* Mg5OTe4 (I-4m2): DFT (PBEsol) C33 71.32 GPa, C44 10.33 GPa, Poisson's ratio from the Hill-averaged bulk and shear moduli 0.351, polycrystalline longitudinal elastic wave velocity v_l 4.057 km s⁻¹, transverse sound velocity v_t of the polycrystalline aggregate 1.944 km s⁻¹, Debye characteristic temperature from elastic data 217.4 K
* Nb3Al2 (P4/mbm): HISS C33 284.4 GPa, C44 141.6 GPa, Poisson's ratio from the Hill-averaged bulk and shear moduli 0.230, polycrystalline longitudinal elastic wave velocity v_l 7.187 km s⁻¹, transverse sound velocity v_t of the polycrystalline aggregate 4.255 km s⁻¹, Debye characteristic temperature from elastic data 547.9 K
* AgLa2Y (P4/mmm): DFT (r2SCAN) C33 52.41 GPa, C44 23.73 GPa, Poisson's ratio from the Hill-averaged bulk and shear moduli 0.334, polycrystalline longitudinal elastic wave velocity v_l 2.921 km s⁻¹, transverse sound velocity v_t of the polycrystalline aggregate 1.457 km s⁻¹, Debye characteristic temperature from elastic data 155.3 K
* LiFeBr4 (I-4): HISS C33 8.83 GPa, C44 4.00 GPa, maximum atom-resolved spin moment 4.083 μ_B, Poisson's ratio from the Hill-averaged bulk and shear moduli 0.228, polycrystalline longitudinal elastic wave velocity v_l 1.533 km s⁻¹, transverse sound velocity v_t of the polycrystalline aggregate 0.910 km s⁻¹
* TaRhPt (P63/mmc): hybrid DFT (HSE06) C33 489.6 GPa, C44 41.02 GPa, Poisson's ratio from the Hill-averaged bulk and shear moduli 0.383, polycrystalline longitudinal elastic wave velocity v_l 4.647 km s⁻¹, transverse sound velocity v_t of the polycrystalline aggregate 2.027 km s⁻¹, Debye characteristic temperature from elastic data 272.7 K
* Sn2PbSi5 (P-42m): DFT (PBEsol) C33 100.7 GPa, C44 48.09 GPa, Poisson's ratio from the Hill-averaged bulk and shear moduli 0.250, polycrystalline longitudinal elastic wave velocity v_l 4.925 km s⁻¹, transverse sound velocity v_t of the polycrystalline aggregate 2.842 km s⁻¹, Debye characteristic temperature from elastic data 319.0 K
* Ni2CuGa (P4/mmm): DFT (PBEsol) C33 244.6 GPa, C44 127.0 GPa, Poisson's ratio from the Hill-averaged bulk and shear moduli 0.308, polycrystalline longitudinal elastic wave velocity v_l 5.736 km s⁻¹, transverse sound velocity v_t of the polycrystalline aggregate 3.019 km s⁻¹, Debye characteristic temperature from elastic data 448.8 K
* tetragonal scheelite bismuth vanadate (I41/a): DFT (PBEsol) C33 183.6 GPa, C44 47.02 GPa, Poisson's ratio from the Hill-averaged bulk and shear moduli 0.341, polycrystalline longitudinal elastic wave velocity v_l 5.354 km s⁻¹, transverse sound velocity v_t of the polycrystalline aggregate 2.629 km s⁻¹, Debye characteristic temperature from elastic data 377.7 K